DFT results

compound & symmetry & case & theory & remark & result & lab value \\
\hline
Zr3GeN & Cmcm & - & r2SCAN with the coupling to phonons & - & r2SCAN Sommerfeld coefficient 7.19 mJ/(mol K²) & - \\
Li2MnSnSe4 & Pc & - & DFT-r2SCAN & - & formation energy from the elements -0.97 eV per atom & - \\
CuCrSnS$_4$ (copper chromium tin sulfide) & P4$_1$22 & - & DFT-r2SCAN & - & ρ$_{calc}$ 4.56 g/cm3; energy relative to the most stable decomposition products -42 meV atom⁻¹; cohesive energy E$_c$ 3.94 eV per atom & CuCrSnS4 (cubic, Fd-3m): density 4.51 g/cm³ \\
HfNb$_2$C$_2$ (hafnium niobium carbide) & R$\bar{3}$m & (0001)-oriented surface & DFT-r2SCAN & - & surface energy σ 2.65 J/m² & - \\
Tl$_3$O$_4$ (thallium oxide) & Fd$\bar{3}$m & - & DFT-r2SCAN & - & atomic volume 16.1 Å³/atom & - \\
Bi$_3$ScS$_6$ (bismuth scandium sulfide) & R$\bar{3}$ & - & r2SCAN+rVV10 & - & ρ$_{calc}$ 5.51 g/cm3; energy relative to the most stable decomposition products 61 meV atom⁻¹; cohesive energy E$_c$ 3.84 eV per atom & - \\
intermetallic LaCuAl$_3$ & I4mm & - & r2SCAN, with independent particles & - & extinction coefficient k of the film at 365 nm 3.19; 365 nm refractive index (RI) of the film 2.06 & - \\
Ba$_3$P$_{14}$ (barium phosphide) & P2$_1$/c & - & DFT-HSE06 & - & computed E$_{gap}$ 2.45 eV & - \\
intermetallic YPdIn & P$\bar{6}$2m & (20$\bar{2}$1)-oriented surface & DFT-r2SCAN & - & surface energy σ 1.20 J/m² & - \\
Mn$_2$V$_3$O$_8$ (manganese vanadium oxide) & C2/m & - & r2SCAN+U & - & phonon mean free path at 50% cumulative lattice thermal conductivity at 300 K (BTE, r2SCAN+U) 28.8 nm; r2SCAN+U BTE 4ph share of heat-carrying phonon scattering at T = 300 K 6.9 %; normalised phonon thermal conductivity κ$_{ph}$/κ$_{ph}$,bulk at grain size d = 50 nm and T = 300 K (r2SCAN+U) 61.5 % & - \\
CuTiO3 & P-1 & - & Boltzmann equation in r2SCAN+U & without scattering by spins & ratio of maximum to minimum directional lattice thermal conductivity at 300 K from the Boltzmann transport equation with r2SCAN+U 2.18; lattice thermal conductivity along the least conductive direction at 300 K (BTE, r2SCAN+U) 4.65 W m⁻¹ K⁻¹; average κ$_{lat}$ (r2SCAN+U, 300 K) 8.05 W m⁻¹ K⁻¹ & - \\
HfVO$_4$ (hafnium vanadium oxide) & P2/c & - & r2SCANh & - & computed E$_g$^dir 2.16 eV; computed SOC-corrected band gap 1.98 eV; ρ$_{calc}$ 7.97 g/cm3; energy relative to the most stable decomposition products 9 meV atom⁻¹ & - \\